DFT results

formula  symmetry  method  formation energy [eV atom⁻¹]
Ge₂OSSr₆  P2₁/c  r²SCAN  -1.4